First-principles data

Calculations on AuAsS in No. 29 with HSE06+D3 yield a calculated energy gap of 0.62 eV.